Calculated properties

1. wurtzite beryllium oxide (P6₃mc, No. 186), O-site Cl, in the q = +1 charge state: r2SCAN on-site force constant of Cl (softest direction) 17.9 eV/Å², on-site force constant of Cl (intermediate direction) 18.4 eV/Å², on-site force constant of Cl (stiffest direction) 18.4 eV/Å²
2. cubic boron arsenide (F4̄3m, No. 216), As-site Cl, neutral charge state, spin magnetic moment 2 μ_B: HSE06 (remark: from a small supercell, whose images affect the defect strongly) on-site force constant of Cl (softest direction) 3.3 eV/Å², on-site force constant of Cl (intermediate direction) 9.8 eV/Å², on-site force constant of Cl (stiffest direction) 11.6 eV/Å²